First-principles data

r2SCAN with HSE06 band edges run on Li3NaO4Si (space group I41/a, no. 88), Na vacancy, optimal growth conditions for forming the defect (remark: further charges may be stable) finished: formation energy (EF = Eg/2) = -0.14 eV
HSE06 run on calcium tantalum oxide Ca4Ta2O9 (space group P21/c, no. 14), (001) facet, terminated by half a plane of Ca over O, from the bulk band edges finished: IP = 5.04 eV
r2SCAN+rVV10 run on ordered HgSe0.5S0.5(10-10) surface (space group P3m1, no. 156), terminated by HgSe over HgS and, on the other side, terminated by HgS over HgSe finished: average surface energy = 0.29 J m⁻², average of the principal surface stresses (mean of both faces, tension positive) = 0.1 N/m
r²SCAN run on CoNi3Si4 (space group Pm), (011) surface, ending in 2 Si over CoNi finished: work function φ = 4.64 eV
HSE06 run on SrMoxCo1−xO3 (x = 0.75) (space group P4/mmm, no. 123), random mixed crystal (remark: The cell didn't keep the structure that is given, since the atoms of one kind of site moved 0.19 Å together, so its values are those of a distorted form; One of its two starts of the spins gave no result, and may have been far lower, so its energies are only upper limits) finished: theoretical Eg = 1.14 eV
HSE06 run on β-trisilicon tetranitride, vacancy–C defect pair (V_{Si}–C_{Si}) (remark: C_Si–v_Si(+2) can rearrange into a lower defect; the host may rearrange around C_Si–v_Si(+2); C_Si–v_Si can rearrange into a lower defect; shallow levels aren't counted) finished: highest stable charge state = 2 e
HSE06 run on iron oxide Fe4O5 (space group Cmcm, no. 63), (001) facet, terminated by Fe over O and FeO, from the bulk band edges finished: IP = 5.73 eV
r2SCAN+rVV10 with HSE06 band edges run on AsCuO4 (space group C2/m, no. 12), C incorporated on the O sublattice, crystallographic site 4i, (x, y, z) = (0.44, 0, 0.14) (remark: further charges may be stable) finished: spectral width of the emission at T = 300 K (h⁺ capture, initial q = +1) = 0.36 eV
HSE06 run on spinel Se4Y2Zn, Se interstitial (remark: further charges may be stable) finished: (0/2+) level relative to the valence band maximum = 0.33 eV, (0/2+) level's depth below the conduction band minimum = 0.73 eV
r2SCAN+rVV10 run on Ba4FN2 (space group R-3m, no. 166) finished: nearest-neighbour bond length d(Ba–N) = 2.72 angstrom, nearest-neighbour bond length d(Ba–F) = 2.89 angstrom
HSE06 run on Ge2MgO5(100) surface (space group C2/c, no. 15), terminated by O over O and MgGe2O, from the bulk band edges finished: electron affinity = 3.98 eV
HSE06 run on cubic dicalcium germanide, Cr incorporated on the Ca sublattice finished: (0/+) level relative to the valence band maximum = 0.27 eV, (0/+) level's depth below the conduction band minimum = 0.76 eV, (-/0) level relative to the valence band maximum = 0.64 eV, (-/0) level's depth below the conduction band minimum = 0.39 eV
r2SCAN with HSE06 band edges run on AlB3Ba3O9 (space group R-3, no. 148), H at an interstitial site, optimal growth conditions for forming the defect finished: defect formation energy ΔHD,q (q = +1, EF = EV) = -1.36 eV, defect formation energy ΔHD,q (q = -1, EF = EV) = 5.55 eV
r²SCAN run on AsMnS(010) surface (space group Pmn21, no. 31), terminated by S over Mn finished: on-site magnetic moment μ of the outermost Mn atoms = 3.37 μ_B
HSE06 run on lanthanum oxysulphate(001) surface (space group C2/c, no. 15), terminated by La over O, from the bulk band edges finished: IP = 5.91 eV
r²SCAN run on half-Heusler GdPtSb(100) surface, terminated by GdSb over Pt, from the bulk band edges finished: electron affinity = 3.02 eV
r2SCAN with HSE06 band edges run on okayamalite (B2Ca2O7Si), Ho incorporated on the Ca sublattice (remark: further charges may be stable; 4f levels left out) finished: (-/+) level relative to the valence band maximum = 6.26 eV, (-/+) level's depth below the conduction band minimum = 1.46 eV
HSE06 run on double perovskite IrLa2LiO6(001) surface, terminated by 2 O over LiIr, from the bulk band edges finished: electron affinity = 5.26 eV
r2SCAN+rVV10 run on MoxW1−xS2 (x = 0.256) (space group R3m, no. 160), random mixed crystal finished: ⟨dNN(Mo–S)⟩ = 2.41 angstrom, ⟨dNN(W–S)⟩ = 2.41 angstrom
r2SCAN with HSE06 band edges run on Li2PtH6 (space group Fm-3m), Mg on Li's site finished: (0/+) level relative to the valence band maximum = 3.86 eV, (0/+) level's depth below the conduction band minimum = 0.03 eV
r2SCAN with HSE06 band edges run on monoclinic WO3 (space group P21/c), interstitial Li, in the growth that favours it most finished: formation energy (EF = Eg/2) = -1.21 eV
r2SCAN with HSE06 band edges run on O6Si2Ti (space group C2/c, no. 15), Nb incorporated on the Ti sublattice finished: zero-phonon line (ZPL) for hole capture at q = 0 = 4.23 eV, relaxation energy E_rel (hole capture, initial charge 0) = 0.96 eV, mean phonon energy ħω for hole capture at q = 0 = 91 meV, Huang–Rhys factor S (lower bound, hole capture, q = 0) = 10.6, classical barrier height Eb for nonradiative h⁺ capture at q = 0 = 2.78 eV, PL band maximum ħω_max for radiative capture of a VBM hole in charge state 0 = 3.27 eV
r2SCAN with HSE06 band edges run on stannite Cu2HgS4Sn, F incorporated on the S sublattice, optimal growth conditions for forming the defect (remark: further charges may be stable) finished: defect formation energy ΔHD,q (q = +1, EF = EV) = 0.64 eV, defect formation energy ΔHD,q (q = -1, EF = EV) = 2.00 eV
r2SCAN with HSE06 band edges run on zirconium oxide sulfide (space group P213, no. 198), O vacancy (remark: further charges may be stable) finished: 0–0 transition energy for electron capture starting from charge state +2 = 1.84 eV, reorganization energy for electron capture by the q = +2 defect = 0.53 eV, mean phonon energy Eph for capture of an electron by the +2 charge state = 26 meV, HR factor S, lower limit (e⁻ capture, charge state +2) = 20.7, classical barrier for nonradiative electron capture in the +2 charge state = 0.81 eV, luminescence peak if a centre of charge +2 captures an electron radiatively = 1.31 eV
HSE06 run on Cu2WO4 (space group P-1), Ta on W's site, site 2i at 0.49 0.07 0.82 (remark: further charges may be stable) finished: (-/0) level relative to the valence band maximum = 0.69 eV, (-/0) level's depth below the conduction band minimum = 1.65 eV
r²SCAN run on CaSc3(BO3)4 (space group R32), (01-12) surface, ending in O over O and CaScB2O2 finished: work function φ = 6.02 eV
r2SCAN+rVV10 run on rock-salt sodium bromide(110) surface (space group Fm-3m, no. 225), terminated by half a plane of NaBr over NaBr finished: Δz of surface Na (positive away from the slab center) = -0.20 angstrom, Δz of surface Br (positive away from the slab center) = 0.01 angstrom
r2SCAN with HSE06 band edges run on strontium titanium oxide Sr2Ti3O8 (space group C2/m, no. 12), N incorporated on the O sublattice, crystallographic site 4i, (x, y, z) = (0.09, 0, 0.4) finished: (2+/3+) level relative to the valence band maximum = 1.42 eV, (2+/3+) level's depth below the conduction band minimum = 3.08 eV
r2SCAN with HSE06 band edges run on gallium orthovanadate (space group Cmcm, no. 63), vanadium vacancy (remark: further charges may be stable) finished: (+/2+) level relative to the valence band maximum = 1.20 eV, (+/2+) level's depth below the conduction band minimum = 3.56 eV, (-/+) level relative to the valence band maximum = 2.56 eV, (-/+) level's depth below the conduction band minimum = 2.20 eV, (2-/-) level relative to the valence band maximum = 2.99 eV, (2-/-) level's depth below the conduction band minimum = 1.77 eV
r²SCAN run on scheelite-type SrMoO4 (space group I41/a), (001) surface, ending in 2 O over SrMo finished: Δz of surface O (positive away from the slab center) = -0.07 angstrom
r2SCAN with HSE06 band edges run on gamma-C2S (space group Pnma, no. 62), Ca vacancy, on the 4a site, fractional coordinates 0, 0, 0 (remark: further charges may be stable) finished: emission FWHM at 300 K for electron capture in charge state -1 = 0.72 eV
r²SCAN run on Fe-Co compound Fe7Co (space group P4/mmm, no. 123), (101) facet, terminated by 2 Fe over FeCo finished: work function φ = 3.87 eV